Relaxed structures from a DFT study of these cases:
- an N vacancy with added H near the interface of Si3N4 on the polar faces of GaN
- an N vacancy near the interface of Si3N4 on the polar faces of GaN

They can include metastable forms and reference structures, such as a clean host or a free molecule. Learned potentials proposed many of the starting structures, and made any amorphous part.

A periodic cell (Ga75H22N145Si50, charge -2), relaxed in r2SCAN:
292
Lattice="11.4786 0 0 -0.4415 11.4701 0 -0.2932 -0.2245 23.9293" pbc="T T T"
H 7.187 10.317 0.018
N 10.168 1.213 0.417
N 0.04 6.619 0.528
N 9.184 4.394 0.673
N 1.685 0.425 0.822
N 6.984 1.962 0.772
N 3.832 2.708 0.833
N 0.76 3.553 0.826
N 6.128 4.972 0.753
N 3.056 5.774 0.839
N 2.163 8.854 0.821
N 10.534 9.626 0.768
N 4.304 11.087 0.786
N 8.296 7.351 0.909
N 5.256 8.073 0.879
N 7.405 10.401 1
Ga 8.732 2.485 1.249
Ga 10.13 7.831 1.34
Ga 9.226 10.968 1.306
Ga 0.394 1.665 1.355
Ga 5.689 3.165 1.411
Ga 10.946 4.867 1.417
Ga 4.746 6.257 1.412
Ga 1.783 7.026 1.361
Ga 0.832 10.178 1.38
Ga 6.529 0.281 1.461
Ga 3.364 0.896 1.459
Ga 2.577 4.088 1.458
Ga 7.846 5.556 1.452
Ga 3.91 9.332 1.491
Ga 6.989 8.61 1.552
N 0.341 1.749 3.325
N 8.774 2.518 3.261
N 10.953 4.838 3.333
N 1.682 7.096 3.34
N 10.09 7.851 3.299
N 9.202 10.944 3.282
N 6.518 0.21 3.402
N 3.459 0.958 3.401
N 5.639 3.27 3.363
N 2.556 4.014 3.396
N 7.858 5.559 3.369
N 4.799 6.324 3.378
N 3.896 9.371 3.405
N 0.799 10.129 3.35
N 6.982 8.62 3.453
Ga 1.664 0.458 3.981
Ga 10.069 1.248 3.973
Ga 6.999 2.01 3.969
Ga 3.885 2.748 4.024
Ga 0.787 3.52 3.992
Ga 9.195 4.278 3.983
Ga 6.089 5.04 4.022
Ga 3.01 5.817 3.989
Ga -0.066 6.609 4.007
Ga 8.335 7.344 4.013
Ga 2.107 8.868 4.015
Ga 10.51 9.653 3.965
Ga 7.44 10.434 4.003
Ga 5.213 8.09 4.059
Ga 4.329 11.165 4.051
N 1.666 0.48 5.949
N 10.064 1.247 5.935
N 6.981 2.01 5.937
N 0.791 3.54 5.946
N 9.194 4.299 5.937
N 10.501 9.662 5.926
N 3.882 2.771 5.973
N 6.091 5.056 5.966
N 3.002 5.828 5.953
N -0.082 6.603 5.955
N 8.313 7.36 5.954
N 5.202 8.114 5.994
N 2.112 8.893 5.963
N 7.423 10.428 5.954
N 4.321 11.176 5.992
Ga 6.535 0.23 6.596
Ga 3.429 0.991 6.601
Ga 0.348 1.762 6.593
Ga 8.74 2.518 6.581
Ga 5.65 3.269 6.599
Ga 2.555 4.049 6.605
Ga 10.958 4.815 6.592
Ga 7.861 5.572 6.572
Ga 4.76 6.323 6.614
Ga 1.689 7.109 6.597
Ga 10.075 7.888 6.587
Ga 6.978 8.642 6.582
Ga 3.871 9.392 6.613
Ga 0.783 10.17 6.596
Ga 9.185 10.936 6.584
N 8.728 2.536 8.54
N 7.846 5.592 8.516
N 1.689 7.131 8.548
N 10.067 7.915 8.538
N 6.959 8.652 8.535
N 9.164 10.95 8.542
N 6.513 0.229 8.561
N 3.429 1.009 8.552
N 0.344 1.784 8.558
N 5.638 3.275 8.556
N 2.553 4.062 8.571
N 10.966 4.835 8.553
N 4.756 6.327 8.572
N 3.861 9.393 8.56
N 0.777 10.183 8.566
Ga 9.182 4.335 9.133
Ga 8.297 7.378 9.132
Ga 1.669 0.505 9.192
Ga 10.057 1.262 9.169
Ga 6.966 2.011 9.186
Ga 3.869 2.785 9.217
Ga 0.804 3.554 9.235
Ga 6.098 5.053 9.175
Ga 2.979 5.844 9.222
Ga -0.079 6.642 9.151
Ga 5.197 8.121 9.166
Ga 2.097 8.909 9.217
Ga 10.485 9.701 9.209
Ga 7.403 10.429 9.18
Ga 4.287 11.181 9.174
N 1.667 0.529 11.129
N 10.038 1.274 11.116
N 9.186 4.379 11.069
N 6.109 5.023 11.14
N -0.072 6.69 11.086
N 8.301 7.395 11.059
N 5.192 8.101 11.123
N 4.244 11.145 11.117
N 6.974 1.996 11.165
N 3.869 2.797 11.18
N 0.81 3.581 11.243
N 2.963 5.871 11.186
N 2.084 8.934 11.2
N 10.447 9.757 11.202
N 7.375 10.424 11.157
Ga 6.44 0.197 11.719
Ga 8.759 2.594 11.686
Ga 10.954 4.916 11.658
Ga 7.848 5.638 11.74
Ga 4.765 6.296 11.729
Ga 10.053 7.935 11.723
Ga 6.964 8.619 11.72
Ga 3.417 0.998 11.834
Ga 0.326 1.763 11.813
Ga 5.642 3.243 11.774
Ga 3.875 9.352 11.773
Ga 0.758 10.247 11.802
Ga 9.085 11.025 11.811
Ga 2.585 4.098 11.927
Ga 1.652 7.159 11.857
H 3.551 1.028 13.409
H 0.248 1.538 13.354
H 0.753 10.391 13.423
N 8.997 2.936 13.546
N 6.125 0.036 13.573
N 10.835 5.233 13.618
N 4.989 6.145 13.634
N 9.971 7.836 13.632
N 6.967 8.285 13.621
N 8.099 5.754 13.674
N 2.969 4.295 13.813
N 1.369 7.345 13.798
N 9.051 -0.041 13.925
N 5.603 3.14 13.899
N 4.001 8.764 13.859
H 0.038 4.571 14.014
H 6.58 3.408 14.075
Si 9.192 4.554 14.1
Si 8.389 7.409 14.165
Si 5.47 7.645 14.237
H 4.272 9.696 14.211
Si -0.23 6.892 14.29
H 0.512 2.624 14.409
Si 4.573 4.667 14.368
H 9.357 10.896 14.415
Si 5.698 1.357 14.641
Si 6.993 11.156 14.624
Si 8.915 1.675 14.69
Si 2.393 8.378 14.743
N 0.618 3.331 15.146
N 7.344 1.36 15.308
Si 2.222 3.87 15.276
Si 1.103 10.333 15.251
N 1.673 0.604 15.429
N 10.834 10.454 15.649
N 10.218 1.727 15.839
N 3.409 2.69 15.839
N 9.268 4.237 15.758
N 4.729 0.429 15.932
N 5.721 7.63 15.942
N 8.489 7.834 15.877
N 6.626 10.154 15.94
N -0.369 6.777 16.037
N 4.723 4.815 16.1
Si 0.021 0.653 16.16
Si 10.69 3.361 16.167
Si 3.083 1.113 16.263
H 9.125 5.009 16.397
N 1.977 5.213 16.412
N 2.855 7.906 16.356
Si 7.07 8.569 16.461
Si 9.824 7.56 16.92
Si 5.319 10.832 16.949
Si 4.563 3.313 16.98
Si 4.451 7.873 17.004
H 6.475 2.058 17.096
N 1.388 10.007 17.07
Si 3.473 5.375 17.226
Si 0.524 5.716 17.16
Si -0.274 10.126 17.32
N -0.365 4.159 17.603
N 4.313 9.536 17.583
N 5.728 2.345 17.733
Si 2.583 9.106 17.732
H 6.849 6.003 17.838
N -0.127 0.26 17.93
N 2.596 1.324 17.895
N 10.339 8.872 17.962
N 9.429 6.39 18.099
N 6.888 0.097 18.196
N 3.517 3.963 18.196
N 4.162 6.621 18.171
N 7.116 8.738 18.172
H 2.092 0.556 18.314
H 8.759 2.098 18.624
N 0.646 6.703 18.608
Si 7.956 5.947 18.803
Si 2.699 2.686 18.922
Si 7.405 10.332 18.902
Si 10.088 3.844 19.034
N 9.673 2.164 19.064
Si 5.926 1.243 19.168
N 8.379 4.379 19.34
Si 10.406 0.649 19.357
Si 10.601 6.471 19.385
N 2.181 8.772 19.433
N 9.017 10.64 19.495
Si 6.536 8.093 19.744
Si 10.14 9.259 19.657
Si 4.324 6.221 19.878
N 5.001 -0.117 19.963
N 1.339 2.983 19.958
Si 1.64 7.204 19.986
N 3.867 2.24 20.082
N 10.957 4.925 20.067
N 5.465 4.846 20.182
N 2.603 5.8 20.3
N 7.528 6.819 20.251
N 9.928 7.732 20.327
N 4.937 7.883 20.322
N 6.671 9.722 20.333
N 6.434 2.426 20.386
Si 7.141 3.994 20.447
N 2.17 0.274 20.507
Si 1.151 4.6 20.619
N 0 9.851 20.613
Si 1.748 10.017 20.629
Si 3.8 0.697 20.8
Si 4.924 3.314 20.762
Si 4.809 9.699 20.835
Si 1.15 1.556 21.043
N 11.012 0.91 21.087
H -0.359 10.69 21.094
Si 8.723 7.332 21.479
H 0.196 8.188 21.53
N 0.729 7.32 21.572
N 3.166 9.85 21.716
Si 7.29 10.067 21.932
N 8.385 0.255 22.128
N 7.375 4.273 22.175
N 0.786 4.789 22.318
N 8.23 8.711 22.315
N 4.518 3.607 22.403
N 9.566 5.986 22.351
N 5.557 10.131 22.419
H 7.591 0.795 22.496
N 4.097 0.921 22.47
Si 9.833 1.22 22.488
N 1.684 2.267 22.525
N 10.129 3.002 22.499
H 5.499 6.088 22.542
Si -0.146 6.2 22.66
Si 8.98 4.363 22.837
Si 5.792 4.696 22.94
Si 3.43 2.381 23.05
Si 0.382 3.314 23.039
Si 4.074 10.815 22.98
H 1.932 8.629 23.728
H 10.176 9.39 23.675
H 7.944 7.288 23.829
H 4.997 7.903 23.788

A periodic cell (Ga75H22N145Si50), relaxed in r2SCAN:
292
Lattice="11.4786 0 0 -0.4415 11.4701 0 -0.2932 -0.2245 23.9293" pbc="T T T"
H 7.193 10.332 0.024
N 10.166 1.224 0.436
N 0.039 6.62 0.549
N 9.193 4.4 0.678
N 6.133 4.98 0.75
N 1.688 0.432 0.849
N 6.993 1.969 0.8
N 3.844 2.713 0.839
N 0.766 3.556 0.838
N 2.167 8.86 0.833
N 10.538 9.633 0.78
N 4.316 11.091 0.794
N 3.057 5.779 0.863
N 8.303 7.357 0.916
N 5.262 8.08 0.889
N 7.412 10.408 1.008
Ga 8.742 2.499 1.237
Ga 10.133 7.838 1.34
Ga 9.228 10.973 1.304
Ga 0.399 1.675 1.359
Ga 5.694 3.178 1.406
Ga 10.956 4.872 1.415
Ga 7.848 5.561 1.444
Ga 4.754 6.262 1.405
Ga 1.785 7.032 1.366
Ga 0.838 10.183 1.384
Ga 6.531 0.283 1.46
Ga 3.376 0.902 1.455
Ga 2.584 4.087 1.458
Ga 6.996 8.617 1.549
Ga 3.916 9.34 1.494
N 0.342 1.758 3.336
N 8.783 2.524 3.262
N 10.957 4.849 3.336
N 10.092 7.859 3.306
N 9.205 10.951 3.288
N 6.52 0.216 3.409
N 3.463 0.965 3.406
N 5.643 3.28 3.367
N 2.559 4.021 3.404
N 7.862 5.565 3.37
N 4.802 6.334 3.381
N 1.682 7.105 3.351
N 3.897 9.378 3.413
N 0.801 10.136 3.36
N 6.987 8.626 3.456
Ga 1.667 0.467 3.977
Ga 10.073 1.254 3.977
Ga 7 2.018 3.955
Ga 3.889 2.755 4.022
Ga 0.791 3.53 3.99
Ga 9.198 4.287 3.975
Ga 6.089 5.05 4.018
Ga 3.013 5.826 3.984
Ga -0.063 6.62 4.013
Ga 8.335 7.35 4.009
Ga 2.108 8.877 4.019
Ga 10.513 9.662 3.965
Ga 7.44 10.441 3.999
Ga 5.215 8.099 4.058
Ga 4.33 11.172 4.054
N 10.059 1.256 5.939
N 6.979 2.02 5.928
N 0.786 3.551 5.946
N 9.191 4.31 5.93
N 10.497 9.675 5.927
N 1.66 0.49 5.951
N 3.877 2.781 5.974
N 6.088 5.067 5.964
N 2.997 5.842 5.955
N -0.086 6.617 5.963
N 8.313 7.372 5.954
N 5.198 8.125 5.997
N 2.106 8.906 5.969
N 7.421 10.438 5.952
N 4.316 11.185 5.997
Ga 6.532 0.24 6.589
Ga 3.422 1.001 6.602
Ga 0.346 1.772 6.593
Ga 8.734 2.529 6.576
Ga 5.647 3.278 6.592
Ga 2.552 4.062 6.599
Ga 10.954 4.827 6.588
Ga 7.856 5.584 6.566
Ga 4.757 6.332 6.613
Ga 1.688 7.124 6.606
Ga 10.072 7.904 6.593
Ga 6.973 8.652 6.579
Ga 3.865 9.401 6.619
Ga 0.778 10.181 6.601
Ga 9.181 10.944 6.588
N 8.719 2.549 8.529
N 5.632 3.284 8.546
N 10.959 4.848 8.544
N 7.841 5.605 8.507
N 10.064 7.935 8.543
N 6.951 8.662 8.529
N 9.159 10.957 8.543
N 6.508 0.239 8.552
N 3.415 1.018 8.552
N 0.336 1.794 8.557
N 2.545 4.076 8.563
N 4.751 6.334 8.569
N 1.685 7.152 8.559
N 3.847 9.401 8.566
N 0.766 10.196 8.568
Ga 9.174 4.347 9.129
Ga 8.292 7.391 9.129
Ga 1.656 0.51 9.208
Ga 10.043 1.273 9.163
Ga 6.957 2.021 9.181
Ga 3.861 2.797 9.21
Ga 0.797 3.568 9.226
Ga 6.092 5.06 9.172
Ga 2.973 5.856 9.224
Ga -0.086 6.655 9.151
Ga 5.187 8.13 9.166
Ga 2.081 8.936 9.247
Ga 10.483 9.721 9.237
Ga 7.394 10.437 9.178
Ga 4.279 11.192 9.168
N 8.295 7.411 11.049
N 1.642 0.541 11.142
N 10.01 1.289 11.102
N 9.175 4.392 11.057
N 6.1 5.03 11.131
N -0.079 6.706 11.081
N 5.178 8.107 11.12
N 7.358 10.432 11.147
N 4.23 11.156 11.105
N 6.957 2.003 11.151
N 3.855 2.809 11.168
N 0.795 3.598 11.225
N 2.951 5.884 11.185
N 2.054 8.978 11.243
N 10.441 9.785 11.233
Ga 6.423 0.206 11.719
Ga 8.738 2.611 11.685
Ga 10.94 4.931 11.659
Ga 7.841 5.654 11.736
Ga 4.756 6.299 11.736
Ga 10.046 7.95 11.725
Ga 6.953 8.626 11.721
Ga 3.403 1.01 11.82
Ga 0.297 1.787 11.791
Ga 5.628 3.247 11.776
Ga 1.643 7.179 11.846
Ga 3.868 9.363 11.775
Ga 9.056 11.047 11.821
Ga 2.57 4.104 11.933
Ga 0.727 10.3 11.954
H 0.157 1.542 13.327
H 3.523 1.012 13.398
N 8.95 2.954 13.541
N 6.077 0.008 13.559
N 10.829 5.233 13.604
N 4.978 6.123 13.636
N 9.989 7.845 13.628
N 6.972 8.282 13.611
N 8.098 5.776 13.654
N 2.954 4.271 13.809
N 1.372 7.355 13.799
N 9.011 -0.031 13.896
N 5.577 3.119 13.864
N 4.019 8.72 13.856
H 0.021 4.564 14.019
H 6.555 3.365 14.065
Si 9.173 4.569 14.097
Si 8.402 7.422 14.164
Si 5.498 7.612 14.245
H 4.262 9.646 14.246
Si -0.232 6.88 14.296
H 0.474 2.635 14.419
Si 4.561 4.635 14.365
H 9.293 10.905 14.423
Si 0.666 10.751 14.466
Si 5.628 1.321 14.64
Si 6.954 11.148 14.61
Si 8.858 1.694 14.687
Si 2.494 8.218 14.745
H 1.882 9.695 14.85
N 0.582 3.36 15.132
N 1.548 0.712 15.336
N 7.287 1.351 15.285
Si 2.212 3.828 15.281
N 10.805 10.488 15.568
N 10.153 1.758 15.837
N 3.384 2.611 15.825
N 9.248 4.273 15.754
N 4.686 0.372 15.924
N 5.729 7.609 15.946
N 8.507 7.839 15.867
N 6.623 10.139 15.926
N -0.349 6.764 16.027
N 4.714 4.751 16.089
Si -0.061 0.683 16.201
Si 10.659 3.385 16.166
Si 2.995 1.015 16.264
H 9.109 5.05 16.388
N 1.992 5.198 16.401
N 2.851 7.926 16.372
Si 7.082 8.559 16.462
Si 9.859 7.581 16.908
Si 4.528 3.243 16.971
Si 4.461 7.855 17.022
Si 5.321 10.809 16.951
H 6.463 2.029 17.09
Si 3.488 5.334 17.226
Si 0.543 5.704 17.162
Si -0.083 10.134 17.232
N 1.558 10.238 17.237
N -0.368 4.157 17.603
N 4.367 9.497 17.616
N 5.71 2.3 17.725
H 6.867 6.004 17.838
Si 2.623 9.17 17.777
N -0.153 0.249 17.885
N 2.53 1.335 17.886
N 10.462 8.897 17.886
N 9.45 6.411 18.086
N 6.902 0.078 18.189
N 3.511 3.932 18.19
N 4.171 6.589 18.162
N 7.149 8.724 18.169
H 2.135 0.526 18.345
H 8.782 2.09 18.626
N 0.675 6.685 18.61
Si 7.983 5.952 18.795
Si 2.68 2.673 18.926
Si 7.428 10.318 18.895
Si 10.103 3.837 19.045
N 9.69 2.154 19.08
Si 5.941 1.222 19.162
Si 10.418 0.628 19.34
N 8.396 4.379 19.333
Si 10.623 6.47 19.373
N 2.238 8.735 19.467
N 9.044 10.617 19.473
Si 10.2 9.261 19.583
Si 6.555 8.083 19.74
Si 4.336 6.21 19.877
N 5.013 -0.126 19.969
N 1.333 2.975 19.98
Si 1.666 7.188 19.996
N 3.86 2.233 20.084
N 10.967 4.926 20.074
N 5.478 4.839 20.183
N 2.619 5.779 20.316
N 7.554 6.816 20.251
N 9.952 7.748 20.291
N 4.958 7.868 20.318
N 6.69 9.713 20.332
N 6.442 2.419 20.375
Si 7.15 3.991 20.434
N 2.186 0.267 20.529
Si 1.162 4.596 20.628
N 0.031 9.846 20.579
Si 1.772 10.005 20.62
Si 3.813 0.693 20.806
Si 4.93 3.303 20.75
Si 4.826 9.687 20.837
N 11.019 0.895 21.106
Si 1.159 1.544 21.059
H -0.344 10.661 21.082
Si 8.754 7.348 21.458
H 0.204 8.185 21.52
N 0.737 7.317 21.585
N 3.188 9.844 21.729
Si 7.312 10.057 21.927
N 8.4 0.251 22.13
N 7.387 4.268 22.172
N 0.796 4.79 22.334
N 8.258 8.71 22.326
N 4.531 3.603 22.401
N 9.581 5.995 22.354
N 5.581 10.123 22.428
H 7.592 0.796 22.455
N 4.117 0.921 22.48
Si 9.833 1.229 22.469
N 1.692 2.26 22.546
N 10.139 3.003 22.511
H 5.51 6.096 22.543
Si -0.137 6.201 22.66
Si 8.99 4.372 22.829
Si 5.801 4.699 22.924
Si 3.444 2.38 23.048
Si 0.395 3.315 23.045
Si 4.094 10.811 22.976
H 1.937 8.635 23.74
H 10.172 9.389 23.688
H 7.96 7.3 23.834
H 5.003 7.915 23.798

A periodic cell (Ga75H22N145Si50, charge +1, net moment 1 μB), relaxed in r2SCAN:
292
Lattice="11.4786 0 0 -0.4415 11.4701 0 -0.2932 -0.2245 23.9293" pbc="T T T"
H 7.197 10.324 0.026
N 10.161 1.226 0.44
N 0.036 6.625 0.546
N 9.186 4.4 0.688
N 1.684 0.433 0.838
N 6.989 1.969 0.792
N 3.839 2.713 0.843
N 0.762 3.561 0.838
N 6.128 4.98 0.759
N 2.164 8.86 0.831
N 10.536 9.635 0.78
N 4.306 11.094 0.793
N 3.055 5.78 0.856
N 8.3 7.355 0.922
N 5.26 8.08 0.89
N 7.409 10.408 1.01
Ga 8.732 2.501 1.251
Ga 10.13 7.84 1.344
Ga 9.226 10.97 1.31
Ga 0.4 1.677 1.363
Ga 5.691 3.175 1.413
Ga 10.951 4.873 1.421
Ga 4.748 6.265 1.412
Ga 1.785 7.033 1.367
Ga 0.836 10.185 1.384
Ga 6.529 0.283 1.461
Ga 3.368 0.902 1.46
Ga 2.583 4.091 1.463
Ga 7.843 5.561 1.456
Ga 3.913 9.339 1.495
Ga 6.993 8.617 1.555
N 0.344 1.755 3.334
N 8.782 2.52 3.266
N 10.957 4.845 3.337
N 1.684 7.101 3.349
N 10.093 7.856 3.306
N 9.205 10.949 3.289
N 6.522 0.213 3.407
N 3.463 0.962 3.406
N 5.644 3.275 3.369
N 2.56 4.018 3.404
N 7.862 5.561 3.376
N 4.803 6.33 3.383
N 3.899 9.376 3.411
N 0.802 10.134 3.357
N 6.988 8.624 3.459
Ga 1.668 0.463 3.98
Ga 10.075 1.251 3.978
Ga 7 2.013 3.962
Ga 3.89 2.751 4.024
Ga 0.793 3.526 3.991
Ga 9.199 4.283 3.979
Ga 6.089 5.046 4.021
Ga 3.014 5.822 3.985
Ga -0.062 6.616 4.011
Ga 8.337 7.347 4.011
Ga 2.11 8.874 4.015
Ga 10.515 9.658 3.964
Ga 7.441 10.438 4
Ga 5.217 8.095 4.058
Ga 4.332 11.169 4.052
N 10.066 1.25 5.939
N 6.986 2.013 5.932
N 0.792 3.543 5.946
N 9.196 4.301 5.933
N 10.501 9.667 5.925
N 1.666 0.483 5.951
N 3.884 2.773 5.974
N 6.093 5.059 5.966
N 3.004 5.833 5.952
N -0.083 6.608 5.958
N 8.318 7.364 5.954
N 5.205 8.117 5.995
N 2.112 8.897 5.964
N 7.427 10.432 5.952
N 4.324 11.18 5.994
Ga 6.538 0.233 6.589
Ga 3.431 0.993 6.598
Ga 0.352 1.765 6.59
Ga 8.741 2.521 6.578
Ga 5.653 3.271 6.591
Ga 2.558 4.053 6.596
Ga 10.96 4.818 6.585
Ga 7.862 5.576 6.564
Ga 4.763 6.326 6.609
Ga 1.692 7.112 6.593
Ga 10.078 7.894 6.586
Ga 6.98 8.645 6.576
Ga 3.874 9.394 6.608
Ga 0.785 10.172 6.591
Ga 9.187 10.938 6.584
N 8.731 2.536 8.535
N 5.642 3.273 8.548
N 10.967 4.834 8.543
N 7.85 5.594 8.506
N 1.692 7.13 8.543
N 10.072 7.92 8.536
N 6.963 8.653 8.527
N 9.17 10.949 8.543
N 6.518 0.23 8.554
N 3.429 1.006 8.551
N 0.349 1.782 8.557
N 2.556 4.062 8.561
N 4.761 6.325 8.566
N 3.863 9.392 8.555
N 0.778 10.18 8.56
Ga 9.182 4.338 9.124
Ga -0.077 6.642 9.142
Ga 8.301 7.38 9.124
Ga 1.67 0.495 9.189
Ga 10.059 1.262 9.162
Ga 6.968 2.012 9.177
Ga 3.872 2.786 9.205
Ga 0.808 3.558 9.22
Ga 6.102 5.051 9.165
Ga 2.983 5.843 9.212
Ga 5.199 8.121 9.157
Ga 2.1 8.909 9.211
Ga 10.493 9.704 9.215
Ga 7.405 10.428 9.172
Ga 4.29 11.179 9.164
N 8.303 7.399 11.048
N 1.664 0.518 11.134
N 10.039 1.278 11.113
N 9.184 4.381 11.056
N 6.11 5.022 11.129
N -0.074 6.689 11.075
N 5.194 8.1 11.112
N 7.376 10.425 11.147
N 4.245 11.143 11.108
N 6.973 1.996 11.155
N 3.87 2.796 11.17
N 0.807 3.584 11.227
N 2.966 5.865 11.173
N 2.087 8.925 11.194
N 10.454 9.762 11.217
Ga 10.948 4.918 11.648
Ga 6.44 0.196 11.711
Ga 8.756 2.6 11.675
Ga 7.849 5.644 11.731
Ga 4.766 6.296 11.72
Ga 10.054 7.933 11.721
Ga 6.965 8.619 11.712
Ga 3.42 0.994 11.809
Ga 0.327 1.768 11.778
Ga 5.643 3.243 11.762
Ga 1.652 7.147 11.838
Ga 3.876 9.347 11.763
Ga 9.083 11.028 11.802
Ga 2.585 4.097 11.918
Ga 0.774 10.235 11.87
H 0.28 1.557 13.338
H 3.514 1.033 13.392
N 8.997 2.944 13.531
N 6.109 0.031 13.562
N 10.83 5.23 13.606
N 4.982 6.142 13.624
N 9.979 7.841 13.628
N 6.968 8.293 13.611
N 8.098 5.764 13.658
N 2.959 4.279 13.808
N 1.375 7.307 13.781
N 3.993 8.758 13.837
N 9.043 -0.037 13.895
N 5.596 3.137 13.886
H 0.037 4.577 14.004
H 6.571 3.412 14.07
Si 9.184 4.563 14.092
Si 8.392 7.418 14.161
Si 5.475 7.641 14.228
H 4.256 9.686 14.205
Si -0.232 6.883 14.284
H 0.439 2.699 14.369
Si 4.564 4.666 14.361
H 9.342 10.898 14.386
H 1.697 1.09 14.474
Si 5.706 1.358 14.627
Si 6.985 11.144 14.607
Si 8.892 1.684 14.665
Si 2.404 8.328 14.706
N 0.605 3.329 15.159
Si 1.082 10.285 15.223
N 7.337 1.357 15.289
Si 2.212 3.883 15.281
N 1.706 0.618 15.379
N 10.836 10.483 15.655
N 10.177 1.748 15.839
N 3.395 2.68 15.84
N 9.253 4.254 15.751
N 4.75 0.426 15.934
N 5.72 7.636 15.932
N 8.495 7.841 15.871
N 6.64 10.157 15.935
N -0.365 6.783 16.03
N 4.708 4.814 16.091
Si -0.096 0.656 16.229
Si 10.668 3.385 16.177
Si 3.159 1.109 16.319
N 2.848 7.934 16.338
H 9.095 5.025 16.388
N 1.972 5.222 16.408
Si 7.075 8.568 16.461
Si 9.829 7.564 16.919
Si 4.561 3.324 16.983
Si 4.452 7.877 16.996
N 1.431 10.089 17.008
Si 5.349 10.832 16.958
H 6.478 2.072 17.103
Si 3.466 5.379 17.228
Si 0.519 5.722 17.165
Si -0.24 10.133 17.332
N -0.372 4.165 17.61
N 4.321 9.544 17.571
N 5.719 2.347 17.73
Si 2.597 9.137 17.71
H 6.848 6.011 17.841
N -0.128 0.266 17.944
N 2.577 1.316 17.9
N 10.377 8.878 17.959
N 9.429 6.401 18.099
N 6.894 0.106 18.199
N 3.506 3.965 18.191
N 4.151 6.631 18.162
N 7.118 8.746 18.171
H 2.154 0.536 18.378
N 0.643 6.708 18.607
H 8.745 2.102 18.675
Si 7.956 5.955 18.806
Si 2.695 2.694 18.932
Si 7.407 10.337 18.907
Si 10.085 3.852 19.049
N 9.677 2.168 19.075
Si 5.922 1.251 19.176
N 8.381 4.387 19.345
Si 10.393 0.655 19.402
Si 10.599 6.476 19.389
N 2.158 8.802 19.399
N 9.023 10.642 19.495
Si 6.536 8.098 19.746
Si 10.146 9.262 19.66
Si 4.322 6.231 19.878
N 4.999 -0.115 19.961
N 1.341 2.99 19.972
Si 1.637 7.219 19.977
N 3.878 2.238 20.071
N 10.959 4.933 20.075
N 5.462 4.855 20.182
N 2.601 5.815 20.298
N 7.528 6.826 20.256
N 9.927 7.739 20.327
N 4.932 7.893 20.312
N 6.676 9.727 20.338
N 6.438 2.434 20.388
N 2.168 0.287 20.507
Si 7.142 4.005 20.453
Si 1.153 4.614 20.627
N 0.002 9.863 20.612
Si 1.748 10.03 20.628
Si 3.802 0.699 20.805
Si 4.925 3.32 20.763
Si 4.811 9.703 20.836
N 11.01 0.915 21.119
Si 1.152 1.566 21.062
H -0.363 10.684 21.115
Si 8.722 7.341 21.484
H 0.19 8.199 21.532
N 0.728 7.334 21.575
N 3.164 9.856 21.712
Si 7.29 10.069 21.939
N 8.386 0.262 22.139
N 7.374 4.283 22.184
N 0.79 4.801 22.329
N 8.235 8.719 22.327
N 4.518 3.612 22.407
N 9.568 5.996 22.362
N 5.556 10.133 22.424
H 7.581 0.805 22.478
N 4.096 0.926 22.475
Si 9.816 1.241 22.503
N 1.685 2.274 22.543
N 10.13 3.012 22.516
H 5.49 6.1 22.549
Si -0.145 6.21 22.664
Si 8.979 4.375 22.845
Si 5.788 4.707 22.941
Si 0.387 3.328 23.049
Si 4.074 10.819 22.981
Si 3.435 2.387 23.057
H 1.933 8.633 23.739
H 10.171 9.392 23.688
H 7.95 7.291 23.841
H 5.002 7.91 23.8
